{"compound": "cubic Y2O3", "space_group": "Ia-3", "system": "F on O's site, charge 0, spin 1/2, about C1 symmetry, nucleus: Y with 5 O at 2.21 to 2.37 Å and 1 F at 2.60 Å, with the most spin", "method": "r²SCAN on HSE06 geometries", "remark": "hardly checked against measurements for such a metal; this charge is never the stable one; the orbital term is left out, and may be large; the isotropic part lacks core polarization", "⁸⁹Y isotropic hyperfine coupling constant [MHz]": -62.8, "axial component b of the ⁸⁹Y hyperfine tensor (where A∥ = a + 2b) [MHz]": -2.94}